First-principles data

When Ca3Au4Sn4 (space group Immm) is calculated with r2SCAN, the optical absorption per unit volume of a small spherical particle in water between 400 and 700 nm is 16 μm²/μm³ and the optical absorption per unit volume of a small spherical particle in water between 700 and 1350 nm is 5.7 μm²/μm³.

We ran r2SCAN on NbWPd6 (space group Pmm2) and found that its 450 nm reflectance is 59 %, its 550 nm reflectance is 59 %, its 633 nm reflectance is 57 % and its 650 nm reflectance is 58 %.